Calculated properties

* α-Al$_2$O$_3$, nearest-neighbor H$_{i}$–H$_{i}$ pair, charge state 0: DFT (r2SCAN) mean Bader charge per atom for 2 Al atoms lying 1.9 Å from the defect center 2.52 e, mean Bader charge per atom for 6 O atoms lying 2.1 Å from the defect center -1.67 e, mean Bader charge per atom for 6 Al atoms lying 2.8 Å from the defect center 2.51 e